Simulation summary

Formula; System; Method; Average bond distance between Cu and the amine N of the ligand [Å]; Average Cu–OH bond length [Å]; Number of hydrogen bonds accepted from the solute by outer-shell water molecules; Total number of HBs accepted from the outer solvating waters
[Cu(NH₂OH)(OH)](aq); "linear, singlet, ligand bound by 1 amine N, protonated at O on N; ligand, in any protonation state: hydroxylamine"; B3LYP-D4/C-PCM with 12 explicit outer waters; 1.921; 1.852; 3; 3